First-principles data

transition-state theory on ωB97M-V//r2SCAN+rVV10 run on bare amorphous HfO2, reaction Ru(tmm)(CO)3 → Ru(tmm)(CO)2* + CO (Ru(tmm)(CO)3 = tricarbonyl(trimethylenemethane)ruthenium) at a full inhibitor layer of aniline (bound by aniline → C6H6N* + H*; 1.7 per nm²), 1.19 nm² cell, gas at 10 Pa (remark: not checked against measurements; an unconfirmed saddle; one patch of a glass that a learned potential made; with estimated vibrations) finished: Arrhenius parameter E_a for the rate constant from the adsorbed state at 250 °C = 1.79 eV, decadic logarithm of the rate coefficient in s⁻¹ for reaction out of the adsorbed state at 250 °C = -4.6, log10 of the reverse rate constant in s⁻¹ at 250 °C = 5.4, log10 of the reactive sticking probability at 250 °C = -15.2
r2SCAN+rVV10 run on bare Ru(0001), reaction Ru(acac)3 → C15H20O6Ru* + H* (by C-H scission; Ru(acac)3 = tris(acetylacetonato)ruthenium) at a full inhibitor layer of butanethiol (bound by BuSH → C4H9S* + ½ H2; 5.7 per nm²), less one molecule per cell,, 1.57 nm² cell finished: q_Bader of the reacting Ru atom at the transition state = 0.00 e, q_Bader of the reacting C atom at the transition state = -0.11 e, q_Bader of the reacting H atom at the transition state = -0.07 e
transition-state theory on r2SCAN+rVV10 run on amorphous SiO₂ with 4.1×10¹⁴ OH/cm², reaction O-H* + RuO4 → O-RuO3(OH)* at a full inhibitor layer of (dimethylamino)dimethyl(octyl)silane (bound by SiMe2(nOct)(NMe2) + H* → SiC10H23* + C2H7N; 2.8 per nm²), less one molecule per cell,, lateral cell area 1.45 nm², under 10 Pa of gas (remark: not checked against measurements; an unconfirmed saddle; one patch of a glass that a learned potential made; the reference layer relaxed to a lower form; the slab has a lower form; with estimated vibrations) finished: log10 A (s⁻¹), reaction from the adsorbed state, 250 °C = 11.2, decadic logarithm of the rate coefficient in s⁻¹ for reaction out of the adsorbed state at 250 °C = 0.8
r2SCAN+rVV10 run on bare (100) face of TiN, H2 adsorbed on a full inhibitor layer of hexafluoroacetylacetone (enol) (bound by Hhfac → C5HO2F6* + ½ H2; 2.8 per nm²), surface cell area 1.78 nm² (remark: this method missed its lab check on layers' densities and losses) finished: molecular E_ads, negative for exothermic adsorption = -0.24 eV